{"compound": "CuGaTeSe", "space_group": "Cc", "method": "r2SCAN+rVV10", "wavenumber shift per unit pressure of the highest-lying mode [cm-1/GPa]": 5.9, "mode Grüneisen parameter of the highest-frequency phonon": 1.61, "min. Grüneisen γ (modes ≥ 50 cm-1)": -1.2, "volumetric elastic modulus [GPa]": 65}
{"compound": "cubic ordered In0.875Al0.125P", "space_group": "#216", "method": "r2SCAN+rVV10", "wavenumber shift per unit pressure of the highest-lying mode [cm-1/GPa]": 8.7, "mode Grüneisen parameter of the highest-frequency phonon": 1.66, "min. Grüneisen γ (modes ≥ 50 cm-1)": -1.9, "volumetric elastic modulus [GPa]": 73}